We ran r2SCAN+rVV10 on bismuth uranium selenide (BiUSe4) (C2/m, No. 12) and found that its hull distance is 45 meV atom⁻¹, its E_coh per atom is 4.15 eV atom⁻¹, its mass density is 6.97 g/cm3 and its formation energy per atom including spin-orbit coupling is -0.888 eV atom⁻¹.

When a sulfur dopant on an oxygen site in C17H17O5P (P21, No. 4) (2a site (-0.01, 0.3, 0.86), in equilibrium with the host's decomposition products) is calculated with r2SCAN+rVV10 with HSE06 band edges, the ΔE_f(q = 0) with the Fermi energy at the VBM is 0.01 eV.